| compound | symmetry | system | method | result |
|---|---|---|---|---|
| HfWSi | Pnma | Ni on the Si site, 1/8 substitution | PBEsol | mean density of states in a window of roughly ±0.4 eV centred on E_F 0.395 states/eV per atom |
| MnFeCo3Ni3 | Pmmm | - | PBEsol | mean density of states in a window of roughly ±0.4 eV centred on E_F 1.243 states/eV per atom; spin polarization near E_F -1.27 %; highest spin magnetic moment among all atomic sites 2.694 Bohr magnetons |